{"formula": "Sr₂CuSi", "sg": "R3m", "xc": "r2SCAN+rVV10", "layer thickness d (between outermost atomic centres) [Å]": 3.92, "strain ε of the layer when freed from the bulk [%]": 1.9, "stacking period per layer in the parent crystal [Å]": 8.15, "shortest interlayer contact distance d_min [Å]": 4.68}
{"formula": "LiMg4Ru2H13", "sg": "P63/mmc", "case": "(0001) surface, ending in MgH3 over Ru, from the bulk band edges", "xc": "r2SCAN meta-GGA", "ionization potential [eV]": 5.64}
{"formula": "Ba₆Mo₃O₁₄", "sg": "P3", "xc": "r2SCAN+U", "magnetic moment per atom [μ_B/atom]": 0.00}
{"formula": "perovskite CuSeO3", "sg": "Pnma", "case": "(110) surface, ending in O over Se, O, O and 2 Cu", "xc": "r2SCAN meta-GGA", "offset of the empty surface band minimum below the bulk CBM [eV]": 0.13, "direction-averaged surface stress (tensile positive) [N/m]": 1.0}
{"formula": "β-Ga2O3", "sg": "C2/m", "case": "In on Ga's site next to Li on Ga's site", "xc": "HSE06 hybrid DFT", "remark": "the host may rearrange around In_Ga–Li_Ga(+2); the host may rearrange around In_Ga–Li_Ga(+1)", "(2+/+) level relative to the valence band maximum [eV]": 0.60, "(2+/+) level's depth below the conduction band minimum [eV]": 3.58}
{"formula": "Ca₆Ag₃Ge₅(001) surface", "sg": "Cm", "case": "CaGe-terminated, with CaGe, CaGe, CaGe and Ca beneath", "xc": "r2SCAN meta-GGA", "work function [eV]": 3.41}
{"formula": "zinc-blende SiGe", "case": "boron–vacancy complex (B(Ge)–Va(Si)), an ordered alloy", "xc": "HSE06 hybrid DFT", "(+/0) level relative to the valence band maximum [eV]": 0.14, "(+/0) level's depth below the conduction band minimum [eV]": 0.95, "(0/-) level relative to the valence band maximum [eV]": 0.42, "(0/-) level's depth below the conduction band minimum [eV]": 0.67, "(-/2-) level relative to the valence band maximum [eV]": 0.86, "(-/2-) level's depth below the conduction band minimum [eV]": 0.23}
{"formula": "α-ThSi2-type lanthanum disilicide(101) surface", "sg": "I4₁/amd", "case": "La-terminated, with Si beneath", "xc": "r2SCAN meta-GGA", "direction-averaged surface stress (tensile positive) [N/m]": 0.9}
{"formula": "monoclinic HfO2", "sg": "P21/c", "case": "Ba on Hf's site next to Mg on Hf's site", "xc": "r2SCAN meta-GGA", "remark": "the host may rearrange around Ba_Hf–Mg_Hf(0); the host may rearrange around Ba_Hf–Mg_Hf(-2)", "(0/2-) level relative to the valence band maximum [eV]": 0.45}
{"formula": "BaSrAg₂(100) surface", "sg": "Amm2", "case": "SrAg-terminated, with BaAg beneath and, on the other side, BaAg-terminated, with SrAg beneath", "xc": "r2SCAN meta-GGA", "surface energy averaged over both terminations [J m-2]": 0.53, "mean surface stress (fxx + fyy)/2 (tension positive) [N/m]": 0.5}
{"formula": "CuRhSnS₄(001) surface", "sg": "Imma", "case": "terminated by 2 S, with 2 Sn beneath, from the bulk band edges", "xc": "HSE06 hybrid DFT", "ionization potential [eV]": 5.91}
{"formula": "Sb2O3", "sg": "Pccn", "case": "Cl on O's site, site 8e at 0.15 0.06 0.86", "xc": "HSE06 hybrid DFT", "remark": "further charges may be stable", "(+/-) level relative to the valence band maximum [eV]": 2.55, "(+/-) level's depth below the conduction band minimum [eV]": 0.65}